DFT results

Crystal; System; Functional; Remark; Result
β-Si3N4(0001) with 6.0 OH and 6.0 NH per nm²; reaction O-H* + Ru(PhEt)(Et-chd) → O-Ru(Et-chd)(PhEt·H)* (Ru(PhEt)(Et-chd) = (1-ethyl-1,4-cyclohexadiene)(ethylbenzene)ruthenium), 1.50 nm² cell; optB88-vdW//r²SCAN+rVV10; "r2SCAN+rVV10 missed its lab check on barriers; a lower path may exist; the slab has a lower form"; "activation barrier (from the adsorbed state) 1.26 eV; transition-state energy (relative to the separated reactants) 0.21 eV"
non-crystalline SiO2 with 4.1 surface OH groups per square nanometer; reaction O-H* + SiMe3(OMe) → O-SiMe3* + MeOH (SiMe3(OMe) = methoxytrimethylsilane), simulation cell cross-section 1.45 nm²; ωB97M-V//r²SCAN+rVV10; "r2SCAN+rVV10 missed its lab check on barriers; one patch of a glass that a learned potential made; the slab has a lower form"; "activation barrier (from the adsorbed state) 1.46 eV; transition-state energy (relative to the separated reactants) 0.37 eV"
Si(111) with one H bonded to every outermost Si atom; etch step (*Si)GeCl3 + HF(g) → *SiH + GeCl3F(g) (HF breaking the last Ge-Si back bond), 1.15 nm^2 surface supercell; HSE06-D3(BJ)//r²SCAN+rVV10; r2SCAN+rVV10 missed its lab check on barriers; "activation barrier (from the adsorbed state) 2.53 eV; transition-state energy (relative to the separated reactants) 2.31 eV; reverse barrier (from the adsorbed products) 2.02 eV"
bare Si0.5Ge0.5(100) in the p(2×2) buckled-dimer reconstruction; reaction GeCl4 → GeCl3* + Cl*, simulation cell cross-section 1.22 nm²; optB88-vdW//r²SCAN+rVV10; "r2SCAN+rVV10 missed its lab check on barriers; a lower path may exist; one random arrangement of the alloy"; "activation barrier (from the adsorbed state) 0.20 eV; transition-state energy (relative to the separated reactants) -0.38 eV"
non-crystalline HfO2 with 6.7 surface OH groups per square nanometer; "reaction Hf(NEtMe)4 → HfC12H32N4(H)* (in which the surface's O-H bond parts, with what it took from the surface in brackets; Hf(NEtMe)4 = tetrakis(ethylmethylamido)hafnium) at a full inhibitor layer of (dimethylamino)trimethylsilane (bound by SiMe3(NMe2) + H* → SiC3H9* + C2H7N; 2.5 per nm²), less one molecule per cell,, simulation cell cross-section 1.19 nm²"; optB88-vdW//r²SCAN+rVV10; "not checked against measurements; crowded by its periodic images; one patch of a glass that a learned potential made"; activation barrier (from the adsorbed state) 0.79 eV
H-covered 4H-SiC(11-20); reaction H(g) + H* → H2(g) (abstraction by a radical) at a surface Si atom, 1.07 nm² cell; r²SCAN+rVV10; "this method missed its lab check on barriers; no saddle was found"; "activation barrier (from the start of the path) 0.00 eV; overall barrier (largest rise from any state to a later one, desorption included) 0.05 eV"
non-crystalline Al2O3 with 7.2 surface OH groups per square nanometer; reaction O-H* + Si3H8 → O-SiH(SiH3)2* + H2, simulation cell cross-section 1.11 nm²; r²SCAN+rVV10; "this method missed its lab check on barriers; a higher saddle may lie on the way; includes a surface proton's move; one patch of a glass that a learned potential made; other bonds change too; the slab has a lower form"; activation barrier (from the adsorbed state) 0.94 eV
bare Ru(0001) slab; "reaction SiMe3(NMe2) → C5H14NSi* + H* (by C-H scission; SiMe3(NMe2) = (dimethylamino)trimethylsilane), simulation cell cross-section 1.01 nm²"; rev-vdW-DF2//r²SCAN+rVV10; r2SCAN+rVV10 missed its lab check on barriers; "activation barrier (from the adsorbed state) 0.34 eV; transition-state energy (relative to the separated reactants) -0.77 eV"
Ge(100) (2×1) surface with two H per dimer, one on each dimer atom; reaction Ge-H* + MoO2Cl2 → Ge-Cl* + MoHO2Cl (ligand's swap with surface hydrogen), periodic surface cell, 1.28 nm²; r²SCAN+rVV10; not checked against measurements; "activation barrier (from the adsorbed state) 0.89 eV; transition-state energy (relative to the separated reactants) 0.41 eV; reverse barrier (from the adsorbed products) 0.23 eV; overall barrier (largest rise from any state to a later one, desorption included) 1.17 eV"